Computed values

compound, symmetry, system, theory, remark, result
GaAs, -, "+3.6% [111] uniaxial strain, lateral dimensions fixed", SG4, -, energy relative to the unstrained structure 11.92 meV per atom; tension-positive uniaxial stress 4.745 GPa
Cd2Hg3S3Se2, Imm2, "+2.4% biaxial strain in the (001) plane, other dimensions held", PBEsol, -, min. optical phonon freq. at Γ (imag. as negative) 24.90 1/cm
YRu2AsSi, "I4mm, #107", -, r2SCAN, -, D_calc 7.748 g/cm³; mean nearest-neighbour (NN) spacing 2.533 Å; lattice parameter a 4.160 Å; c 9.760 Å; ⟨d⟩ from the As site to its 5 NNs 2.448 Å
RbLaSe2, "P-3m1, #164", -, LDA, -, computed energy band gap 2.22 eV
fluorite-type CoSi2, -, biaxially strained by +2% in the (110) plane, r2SCAN, -, computed energy band gap 0.00 eV
Ra2ZnWO6, "Fm-3m, #225", -, HSE06, -, min. optical phonon freq. at Γ (imag. as negative) 98.26 1/cm
CuGaW2O8, "C2/c, #15", -, LDA, doubtful: it includes the strain energy of another functional's geometry, formation energy per atom -2.16 eV per atom
Zr3MoC2N2, P-6m2, -, r2SCAN, -, "phonon contribution to the basal-plane electrical resistivity at 300 K 49.24 uOhm cm; ρc (phonon-limited, 300 K) 50.40 uOhm cm; e-ph coupling constant 0.353; electronic MFP λe (T = 300 K) 7.277 nm"
wurtzite-derived Zn3MoN4, -, biaxially strained by -2% in the (001) plane, r2SCAN0, -, computed lowest direct band-gap energy E_dir 4.531 eV
Cs3Na3H4F2, Amm2, -, LDA, -, formation energy per atom -1.15 eV per atom
A15 Mo3Sn, "Pm-3n, #223", -, rSCAN, -, electronic density of states near the Fermi level (within about 0.4 eV) 0.578 states/eV per atom
HfZrSe4, "C2/m, #12", -, rVV10, -, mean atomic volume 25.9 Å3/atom